Calculated properties

- formation of MoCl$_{6}$ from MoCl$_{4}$ and Cl$_{2}$ by gas-phase oxidative addition: ωB97X-D3(BJ) Hirshfeld atomic charge on molybdenum in reactant 1 0.61 e, reacting Cl–Cl bond distance in reactant 2 1.98 Å, MBO of the reacting Cl–Cl bond in reactant 2 1.10, Hirshfeld atomic charge of Cl at the reaction center in reactant 2 0 e
- ordered Hf$_{0.5}$Zr$_{0.5}$O$_{2}$ in Pc, F$_\text{O}$ defect, O site, CN = 1 Hf + 2 Zr, ⟨d⟩ = 2.11 Å, M = 0 μB (q = +1) and 1 μB (q = 0), metastable geometry for q = +1: DD-r2SCAN (remark: the host also self-traps holes; such values missed their lab check) vertical transition energy for radiative hole capture, initial charge state 0 4.61 eV
- amorphous In-Ga-Zn oxide (In:Ga:Zn = 10:1:1), 14 O atoms (those within 4 Å of the defect) at an O vacancy holding one H (charge -1; as H on metal; the missing O was bonded to 4 In; nearest metals In at 2.0 Å, In at 2.5 Å, In at 2.5 Å, Ga at 2.7 Å and In at 3.2 Å): r2SCAN (remark: not checked against measurements; a learned potential made the glass; it may ionize in a larger cell; metals trap two of the electrons, and in HSE06 such forms are almost never as stable as charge +1; includes a lasting rearrangement of the glass; without the cell's charged background, about 0.2 eV higher per unit of positive charge) average O 1s XPS binding-energy shift (initial-state approximation, referenced to the same atoms without the defect) -0.05 eV
- CH$_{3}$CHCH/CoSi$_{2}$(111) (Si-terminated, Si precoverage 16.1 nm⁻²), simulation cell of 1.12 nm² in the surface plane: rev-vdW-DF2 (remark: this method missed its lab check on clean surfaces) ΔE$_{form}$ (ref. CH$_{4}$(g) and H$_{2}$(g)) 2.32 eV, coverage-induced change in adsorption energy from the clean surface (positive if weaker) 0.12 eV